First-principles data

- trigonal copper beryllium oxide Cu13BeO [#164], (0001) surface: r2SCAN work function Φ 4.0 eV
- hexagonal intermetallic NaScMg2Hf2 [#187], (0001) surface: r2SCAN+rVV10 work function Φ 2.1 eV
- orthorhombic nickel platinum silicide NiPt2Si6 [#71], (101) surface, no spin: r2SCAN work function Φ 4.6 eV
- Ca3In2N3 [I4/mmm], (112) surface: r2SCAN work function Φ 3.8 eV
- monoclinic zirconium zinc nitride Zr2ZnN [#12], (13-1) surface: LDA work function Φ 3.6 eV
- orthorhombic intermetallic PdPt5 [#65], (111) surface: r2SCAN work function Φ 5.2 eV
- rhombohedral mercury niobium nitride Hg2Nb9N8 [#160], (0001) surface: r2SCAN work function Φ 4.7 eV
- orthorhombic tantalum cobalt silicide TaCoSi [#62], (012) surface, no spin: PBEsol work function Φ 4.4 eV
- trigonal tantalum gallium carbide Ta4Ga2C3 [#164], (01-13) surface: r2SCAN work function Φ 3.8 eV
- cubic intermetallic La3Pt3Bi4 [#220], (110) surface: r2SCAN+rVV10 work function Φ 3.9 eV
- orthorhombic intermetallic K2PdHg2 [#64], (111) surface: r2SCAN+rVV10 work function Φ 2.3 eV
- orthorhombic Ac3P2S [#71], (103) surface: r2SCAN+rVV10 work function Φ 2.4 eV
- cubic manganese platinum antimonide MnPtSb [#216], (110) surface: r2SCAN work function Φ 4.6 eV
- Zr8O3N6 [R-3m], (0001) surface: r2SCAN work function Φ 4.5 eV
- Ti3IrO [Pnma], (121) surface: r2SCAN work function Φ 2.9 eV
- Hf2GaAl [I41md], (110) surface: r2SCAN work function Φ 4.7 eV
- orthorhombic lanthanum rhenium beryllium boride LaReBeB3 [#65], (221) surface: r2SCAN work function Φ 3.4 eV
- HfBi2 [I4/mmm], (001) surface: r2SCAN+rVV10 work function Φ 4.2 eV
- B2 OsSi, (211) surface: r2SCAN work function Φ 5.0 eV
- tetragonal intermetallic MgAu3 [#139], (114) surface: r2SCAN work function Φ 4.7 eV
- cubic lithium nickel copper silicide LiNiCuSi [#216], (210) surface, no spin: r2SCAN work function Φ 3.9 eV
- orthorhombic intermetallic Sr2Ag5Sn3 [#72], (011) surface: r2SCAN work function Φ 3.7 eV
- orthorhombic La3BC2N [#63], (201) surface: r2SCAN work function Φ 2.0 eV
- orthorhombic intermetallic LaIn2 [#74], (112) surface: r2SCAN work function Φ 3.6 eV
- tetragonal intermetallic Ta4Ni2Rh3Ir7 [#115], (112) surface, no spin: r2SCAN work function Φ 4.6 eV
- Hf3Pb2C2 [P-3m1], (0001) surface: r2SCAN work function Φ 4.8 eV
- orthorhombic Co3SbTe2 [#63], (311) surface: r2SCAN work function Φ 4.7 eV
- FeCoAl2 [I4/mmm], (213) surface: r2SCAN work function Φ 4.5 eV
- cubic nickel ruthenium phosphide NiRuP [#216], (210) surface, no spin: r2SCAN work function Φ 4.8 eV
- orthorhombic intermetallic Na3PtAg2Sn3 [#62], (100) surface: r2SCAN work function Φ 3.0 eV
- tetragonal lanthanum rhodium phosphide LaRh2P2 [#129], (211) surface: r2SCAN work function Φ 3.9 eV
- cubic intermetallic FeCuAl2 [#225], (210) surface: r2SCAN work function Φ 4.3 eV